Computed values

diamond-cubic Ge (space group Fd-3m), In on Ge's site next to S on Ge's site, in its lowest form at each charge by r2SCAN meta-GGA -> P_min (q = 0), lowest principal value of the elastic dipole tensor Pij (P > 0 for expansion) 2.3 eV, second-largest principal component of the elastic dipole tensor for charge state 0 (positive if the defect expands the lattice) 8.9 eV, largest principal value of the elastic dipole tensor in charge state 0 (positive for lattice expansion) 8.9 eV
anatase TiO2, vacant oxygen site adjacent to substitutional sulfur on the oxygen site, in the energetically most favorable arrangement on its migration route by GGA-PBEsol (remark: a rival form or path lies close; not checked against measurements) -> lowest eigenvalue of the elastic dipole tensor in charge state +2, with the Fermi level at the VBM (positive for lattice expansion) 9.0 eV, elastic dipole P_mid (intermediate eigenvalue, positive for outward expansion of the crystal), charge +2, EF = VBM 13.8 eV, largest eigenvalue of the defect force-dipole tensor at charge +2, with the Fermi level at the valence band edge (positive when the defect expands the lattice) 16.6 eV
HfSiO4 (space group I41/amd), Al on Si's site next to B on Si's site, in its lowest form at each charge by HSEsol (remark: not checked against measurements) -> P_min (q = 0), lowest principal value of the elastic dipole tensor Pij (P > 0 for expansion) -2.6 eV, second-largest principal component of the elastic dipole tensor for charge state 0 (positive if the defect expands the lattice) 8.9 eV, largest principal value of the elastic dipole tensor in charge state 0 (positive for lattice expansion) 10.0 eV
Si, tin at a substitutional site adjacent to sulfur at a substitutional site, energetically preferred configuration in each charge state by r2SCAN meta-GGA -> lowest eigenvalue of the elastic dipole tensor in charge state +1, with the Fermi level at the VBM (positive for lattice expansion) 5.0 eV, elastic dipole P_mid (intermediate eigenvalue, positive for outward expansion of the crystal), charge +1, EF = VBM 7.7 eV, largest eigenvalue of the defect force-dipole tensor at charge +1, with the Fermi level at the valence band edge (positive when the defect expands the lattice) 7.7 eV
rhombohedral LaAlO3, vacant oxygen site adjacent to substitutional magnesium on the aluminum site, energetically preferred configuration in each charge state by HSE06 hybrid DFT (remark: rough, as the host's stress is far from linear; not checked against measurements) -> lowest eigenvalue of the elastic dipole tensor in charge state -1, with the Fermi level at the VBM (positive for lattice expansion) 2.1 eV, elastic dipole P_mid (intermediate eigenvalue, positive for outward expansion of the crystal), charge -1, EF = VBM 8.3 eV, largest eigenvalue of the defect force-dipole tensor at charge -1, with the Fermi level at the valence band edge (positive when the defect expands the lattice) 8.7 eV
cubic BN (space group No. 216), vacant boron site adjacent to substitutional sulfur on the nitrogen site, energetically preferred configuration in each charge state by r2SCAN meta-GGA (remark: not checked against measurements) -> lowest eigenvalue of the elastic dipole tensor in charge state -1, with the Fermi level at the VBM (positive for lattice expansion) -3.6 eV, elastic dipole P_mid (intermediate eigenvalue, positive for outward expansion of the crystal), charge -1, EF = VBM 26.1 eV, largest eigenvalue of the defect force-dipole tensor at charge -1, with the Fermi level at the valence band edge (positive when the defect expands the lattice) 26.1 eV
ZnO, palladium at an interstitial site, in the energetically most favorable arrangement on its migration route by r2SCAN meta-GGA (remark: a rival form or path lies close; not checked against measurements) -> P_min (q = 0), lowest principal value of the elastic dipole tensor Pij (P > 0 for expansion) 14.3 eV, second-largest principal component of the elastic dipole tensor for charge state 0 (positive if the defect expands the lattice) 17.8 eV, largest principal value of the elastic dipole tensor in charge state 0 (positive for lattice expansion) 20.1 eV
theta-Al2O3, vacant oxygen site adjacent to substitutional magnesium on the aluminum site, energetically preferred configuration in each charge state by r2SCAN meta-GGA (remark: not checked against measurements) -> lowest eigenvalue of the elastic dipole tensor in charge state -1, with the Fermi level at the VBM (positive for lattice expansion) 1.1 eV, elastic dipole P_mid (intermediate eigenvalue, positive for outward expansion of the crystal), charge -1, EF = VBM 4.1 eV, largest eigenvalue of the defect force-dipole tensor at charge -1, with the Fermi level at the valence band edge (positive when the defect expands the lattice) 4.4 eV
wurtzite BeO, vacant beryllium site adjacent to substitutional boron on the beryllium site, energetically preferred configuration in each charge state by DD-r²SCAN (remark: not checked against measurements) -> lowest eigenvalue of the elastic dipole tensor in charge state -1, with the Fermi level at the VBM (positive for lattice expansion) -2.9 eV, elastic dipole P_mid (intermediate eigenvalue, positive for outward expansion of the crystal), charge -1, EF = VBM 3.1 eV, largest eigenvalue of the defect force-dipole tensor at charge -1, with the Fermi level at the valence band edge (positive when the defect expands the lattice) 3.3 eV
ZnSe, substitutional titanium on the zinc site, energetically preferred configuration in each charge state by HSE06 hybrid DFT (remark: not checked against measurements) -> lowest eigenvalue of the elastic dipole tensor in charge state +1, with the Fermi level at the VBM (positive for lattice expansion) 3.3 eV, elastic dipole P_mid (intermediate eigenvalue, positive for outward expansion of the crystal), charge +1, EF = VBM 3.3 eV, largest eigenvalue of the defect force-dipole tensor at charge +1, with the Fermi level at the valence band edge (positive when the defect expands the lattice) 4.1 eV
ZrSiO4 (space group I41/amd), P on Si's site next to a vacancy of Si, in its lowest form at each charge by r2SCAN meta-GGA (remark: not checked against measurements) -> lowest eigenvalue of the elastic dipole tensor in charge state -3, with the Fermi level at the VBM (positive for lattice expansion) 13.6 eV, elastic dipole P_mid (intermediate eigenvalue, positive for outward expansion of the crystal), charge -3, EF = VBM 13.9 eV, largest eigenvalue of the defect force-dipole tensor at charge -3, with the Fermi level at the valence band edge (positive when the defect expands the lattice) 19.4 eV
cassiterite (SnO2), substitutional tantalum on the tin site adjacent to substitutional aluminum on the tin site, energetically preferred configuration in each charge state by DD-r²SCAN (remark: not checked against measurements) -> P_min (q = 0), lowest principal value of the elastic dipole tensor Pij (P > 0 for expansion) -18.8 eV, second-largest principal component of the elastic dipole tensor for charge state 0 (positive if the defect expands the lattice) -14.1 eV, largest principal value of the elastic dipole tensor in charge state 0 (positive for lattice expansion) -9.9 eV
zinc-blende BAs, arsenic antisite on the boron site adjacent to an arsenic antisite on the boron site, energetically preferred configuration in each charge state by DD-r²SCAN (remark: the spin is unsure; the pair may not be bound; not checked against measurements) -> lowest eigenvalue of the elastic dipole tensor in charge state +2, with the Fermi level at the VBM (positive for lattice expansion) 27.6 eV, elastic dipole P_mid (intermediate eigenvalue, positive for outward expansion of the crystal), charge +2, EF = VBM 30.6 eV, largest eigenvalue of the defect force-dipole tensor at charge +2, with the Fermi level at the valence band edge (positive when the defect expands the lattice) 37.5 eV
bixbyite In2O3 (space group No. 206), substitutional nitrogen on the oxygen site adjacent to substitutional molybdenum on the indium site, energetically preferred configuration in each charge state by DD-r²SCAN (remark: not checked against measurements) -> lowest eigenvalue of the elastic dipole tensor in charge state +2, with the Fermi level at the VBM (positive for lattice expansion) -3.3 eV, elastic dipole P_mid (intermediate eigenvalue, positive for outward expansion of the crystal), charge +2, EF = VBM -2.8 eV, largest eigenvalue of the defect force-dipole tensor at charge +2, with the Fermi level at the valence band edge (positive when the defect expands the lattice) 1.0 eV
hexagonal La2O3, native oxygen interstitial adjacent to substitutional zirconium on the lanthanum site, energetically preferred configuration in each charge state by DD-r²SCAN (remark: the supercell may bias an open shell's anisotropy; not checked against measurements) -> lowest eigenvalue of the elastic dipole tensor in charge state +2, with the Fermi level at the VBM (positive for lattice expansion) -1.7 eV, elastic dipole P_mid (intermediate eigenvalue, positive for outward expansion of the crystal), charge +2, EF = VBM 2.1 eV, largest eigenvalue of the defect force-dipole tensor at charge +2, with the Fermi level at the valence band edge (positive when the defect expands the lattice) 8.0 eV
C (space group Fd-3m), Mg on C's site next to Si on C's site, in its lowest form at each charge by DD-r²SCAN -> lowest eigenvalue of the elastic dipole tensor in charge state +1, with the Fermi level at the VBM (positive for lattice expansion) 14.6 eV, elastic dipole P_mid (intermediate eigenvalue, positive for outward expansion of the crystal), charge +1, EF = VBM 61.3 eV, largest eigenvalue of the defect force-dipole tensor at charge +1, with the Fermi level at the valence band edge (positive when the defect expands the lattice) 63.4 eV